Ni at the coincidence interface of Ru(0001) with Ti(0001), substituting on the most compressed Ru site, one solute atom per 1.01 nm², matched at 16:13 surface cells, rotated by 13.9°, Ti strained by 2.2% and 2.2% / r2SCAN (remark: not checked against measurements; an idealized interface, with no sites tried inside the Ti) / energy change on moving the solute from a substitutional site in bulk Ru to the segregation site: -0.24 eV
gas-phase proton-transfer reaction VCl$_4$ + CH$_3$OH → V(CH$_3$O)Cl$_3$ + HCl / transition-state theory with Eckart tunneling on CCSD(T)//ωB97X-D3(BJ) (remark: the same calculation in ωB97M-V missed its lab check on rates; its basis overbinds saddles with such heavy atoms, so the barrier is probably too low) / base-10 logarithm of the limiting high-pressure rate constant k$_∞$ in cm³ molecule⁻¹ s⁻¹ at 100 °C: -16.2 / base-10 logarithm of the limiting high-pressure rate constant k$_∞$ in cm³ molecule⁻¹ s⁻¹ at 200 °C: -15.6 / base-10 logarithm of the limiting high-pressure rate constant k$_∞$ in cm³ molecule⁻¹ s⁻¹ at 300 °C: -15.2 / base-10 logarithm of the limiting high-pressure rate constant k$_∞$ in cm³ molecule⁻¹ s⁻¹ at 400 °C: -14.9
amorphous In-Zn-O with In:Zn = 1:2, In atom (bonded to 6 O; 2.58 Å from the defect) at interstitial H (charge +1; as a hydroxyl; nearest metals Zn at 2.5 Å, In at 2.6 Å, Zn at 2.6 Å, Zn at 2.6 Å and In at 3.0 Å) / r2SCAN (remark: not checked against measurements; a learned potential made the glass; includes a lasting rearrangement of the glass; without the cell's charged background, about 0.2 eV higher per unit of positive charge; with the core hole its sign may differ) / initial-state indium 1s core-electron binding energy minus its mean value in the film without defects: 0.07 eV / In 1s BE shift (initial state only, same atom, defective minus pristine): 0.03 eV
amorphous In-Zn-O with In:Zn = 2:1, In atom (bonded to 5 O and 1 H; to 6 O without the defect; 2.00 Å from the defect) at an O vacancy holding one H (charge -1; as H on metal; the missing O was bonded to 3 In; nearest metals In at 1.9 Å, In at 2.0 Å, In at 2.7 Å, Zn at 3.0 Å and Zn at 3.1 Å) / r2SCAN (remark: such values missed their lab check, which had only other elements; a learned potential made the glass; it may ionize in a larger cell; metals trap two of the electrons, and in HSE06 such forms are almost never as stable as charge +1) / ¹¹⁵In quadrupole coupling C_Q (eQV_zz/h): -227 MHz / electric-field-gradient (EFG) asymmetry η: 0.70